When slip by [001] on (110) in IrAl (space group Pm-3m) is calculated with RPBE on r2SCAN geometries (remark: not checked against measurements; the true top may lie between two points), the unstable stacking energy, atoms relaxed laterally as well as along the fault normal is 663 mJ/m².
We ran r2SCAN+rVV10//rev-vdW-DF2 on N₂H₄* → NH₂NH* + H* on Ir(111) precovered with 7.8 NH/nm² (surface cell area 1.03 nm²) (remark: the same calculation in rev-vdW-DF2 missed its lab check on clean surfaces' barriers; the layer rearranges into a higher form than its reference, and a lower one may exist) and found that its activation energy from the adsorbed reactant is 0.97 eV and its transition-state energy relative to the separately adsorbed products is 1.11 eV.
We ran r2SCAN on Ba-doped, O-deficient tetragonal Hf₀.₅Zr₀.₅O₂ (P42/nmc) with Ba on 3.12% of cation sites and compensating vacancies on 1.56% of O sites (in-plane lattice fixed to the polar phase's (111) plane at -2% biaxial strain, most stable orientation of this phase, one Zr₁₆Hf₁₅BaO₆₃ special quasirandom structure) (remark: the same calculation in r2SCAN+rVV10 missed its lab check; the tetragonal cell is distorted, and is tetragonal only on average) and found that its average low-frequency dielectric constant at constant strain is 29.0, its static permittivity normal to the film at fixed strain, with its fourfold axis at about 55° to the film's normal is 28.6, its ε_min^S (static, smallest principal value) is 18.7, its intermediate principal static κ at fixed strain is 30.0 and its highest principal static relative permittivity at constant strain is 38.5.
When the reaction MoO2Cl2 → MoO2Cl* + Cl* at a full inhibitor layer of 1,2,4-triazole (bound by triazole → C2H2N3* + ½ H2; 5.6 per nm²), less one molecule per cell, on bare TiN(100) surface (1.78 nm² supercell) is calculated with rev-vdW-DF2//r2SCAN+rVV10 (remark: not checked against measurements; its electronic state is in doubt), the energy of the transition state with respect to the separated reactants is -0.96 eV, the ΔE‡ (from the adsorbed state) is 0.38 eV, the increase in TS energy caused by the inhibitor, relative to the uninhibited surface, each at its best site is 2.29 eV and the adsorbed-product state energy with respect to the isolated reactants is -1.61 eV.